1. ZnSnN2 [R3m]: LDA formation energy -0.1 eV per atom
2. trigonal AlBP2 [#156], -1% (0001) biaxial strain: r2SCAN volume 16 Å³ per atom
3. trigonal SnSi5Ge6 [#156]: MS2 computed band gap 0.2 eV
4. trigonal ordered In1.5Al1.5N2As [#156]: PBE+D3(BJ) density 5.598 g/cm³, mean distance to the nearest neighbour 2.161 Å, lattice constant a 3.166 Å, lattice constant c 21.58 Å, mean distance from the As site to its first shell of neighbours 2.926 Å
5. tetragonal Mo4Cr2NbHf [#123], using the HfNbW2Mo4 cell parameters: rSCAN (remark: doubtful: the average over energy may be far from the value at the Fermi level itself, and can even change the other way) density of states within about 0.2 eV of the Fermi level 0.730 states/eV per atom
6. TiSiO4 [P63mc]: r2SCAN (remark: doubtful) hole mass (harmonic mean over directions) 1.814 m_e
7. rhombohedral ordered In0.5Ga0.5Sb0.75P0.25 [#160], +2% (0001) biaxial strain, out-of-plane dimension fixed: PBE computed band gap 0.0 eV
8. trigonal SnCu2F6 [#162]: PBEsol largest spin moment on one atom 0.000 μB